Computed values

hybrid DFT (HSE06) gives the Sc₄PdNi₂Zn(101̄0) surface (No. 166) (film 3.9 angstroms in thickness) a work function φ of 2.91 eV.
hybrid DFT (HSE06) predicts that the Y₂ZrIr₃(101̄0) surface (No. 194) (film 14.6 angstroms in thickness) has a work function φ of 3.41 eV.
DFT (PBEsol) gives the (111) surface of Ti6Ga2O (Fm-3m) (18.5 Å film) a work function φ of 4.34 eV.
DFT (LDA) gives the RhCo₄(101̄1) surface (No. 166) (film 8.8 angstroms in thickness) a work function φ of 4.97 eV.
DFT (PBEsol) predicts that the CoNi₂Cu(100) surface (No. 139) (film 5.2 angstroms in thickness) has a work function φ of 4.93 eV.
HISS predicts that the ZrGaSe(100) surface (No. 129) (film 3.7 angstroms in thickness) has a work function φ of 4.59 eV.
DFT (PBEsol) gives the ThIrAl(101̄0) surface (No. 189) (film 18.5 angstroms in thickness) a work function φ of 3.03 eV.
AM05 predicts that the LaNiCuSi₂(100) surface (No. 119) (film 4.1 angstroms in thickness) has a work function φ of 3.24 eV.
GAM gives the Zr₂Sn(100) surface (No. 139) (film 9.3 angstroms in thickness) a work function φ of 3.65 eV.
SG4 predicts that the CaLa₄N₄(001) surface (No. 87) (film 10.5 angstroms in thickness) has a work function φ of 2.03 eV.
DFT (PBEsol) predicts that the (110) surface of TiMnRh2 (P4/mmm) (4.3 Å film) has a work function φ of 4.53 eV.
DFT (LDA) gives the Nb₃Cr(110) surface (No. 225) (film 9.0 angstroms in thickness) a work function φ of 4.67 eV.
vdW-DF-cx gives the rocksalt indium arsenide(110) surface (film 4.0 angstroms in thickness) a work function φ of 4.75 eV. Experimentally, InAs (F-43m) has a work function of 4.9 eV (single crystal, (110) face, n-type).
r2SCAN+rVV10 predicts that the (100) surface of Ti2Ni (I4/mmm) (13.4 Å film) has a work function φ of 3.65 eV.
r2SCAN+rVV10 predicts that the MgAg₄Al₂(0001) surface (No. 166) (film 13.9 angstroms in thickness) (remark: doubtful) has a work function φ of 3.92 eV.
DFT (PBEsol) predicts that the Hf₄NbN₄(001) surface (No. 87) (film 6.8 angstroms in thickness) has a work function φ of 3.04 eV.
hybrid DFT (HSE06) predicts that a (100)-oriented film of AuIn₃ (around 10 angstroms thick, outermost indium swapped out for tin) has a work function φ of 4.27 eV.
r2SCAN+rVV10 predicts that the ScZr₂Ni₂(100) surface (No. 127) (film 14.5 angstroms in thickness) has a work function φ of 3.92 eV.
DFT (r2SCAN) predicts that a (100)-oriented film of WPt₂Ni (~10 Å slab cut parallel to the {110} planes of the tetragonal parent structure) has a work function φ of 5.38 eV.
DFT (PBEsol) gives the CaZr₄Zn₅(110) surface (No. 123) (film 7.1 angstroms in thickness) a work function φ of 3.91 eV.
DFT (r2SCAN) predicts that a (101)-oriented film of V₈Sn (film thickness ~12 Å, {310}-oriented with respect to the parent cubic axes, Pb in place of the outermost Sn) has a work function φ of 3.66 eV.
DFT (r2SCAN) predicts that a (110)-oriented film of SrFeN₂ (roughly 9 angstroms thick, using the ordered phase's crystallographic axes, outermost nitrogen atoms replaced by arsenic) has a work function φ of 3.06 eV.
DFT (LDA) predicts that a neutral Ti-on-Hf antisite in a sheet of HfTiSSe3 (36-atom cell) (remark: doubtful) has a work function φ of 5.80 eV.
DFT (PBEsol) gives the La₂Mn₂CGe₂(010) surface (No. 12) (film 8.2 angstroms in thickness) a work function φ of 3.72 eV.
DFT (PBEsol) gives a (010)-oriented film of TiRh₂ (~8 Å thick) a work function φ of 4.55 eV.
MS-B86bl gives the ScPt₂Zn(112̄0) surface (No. 194) (film 10.6 angstroms in thickness) a work function φ of 4.29 eV.
hybrid DFT (HSE06) predicts that the Cr₄Ga(110) surface (No. 87) (film 9.0 angstroms in thickness) has a work function φ of 3.88 eV.
EV93 gives the HfZrRuCo(110) surface (No. 216) (film 9.0 angstroms in thickness) (remark: doubtful) a work function φ of 3.64 eV.
DFT (r2SCAN) predicts that the EuCuGa₃(100) surface (No. 107) (film 6.3 angstroms in thickness) (remark: not the ground state) has a work function φ of 3.87 eV.
hybrid DFT (HSE06) gives the Zr₂TiGe₂(100) surface (No. 127) (film 10.4 angstroms in thickness) a work function φ of 3.46 eV.
DFT (r2SCAN) predicts that the NbV₅W₄(110) surface (No. 123) (film 8.6 angstroms in thickness) has a work function φ of 4.79 eV.
r2SCAN+rVV10 predicts that the (001) surface of Ni2AuCu8 (C2/m) (11.0 Å film) has a work function φ of 4.51 eV.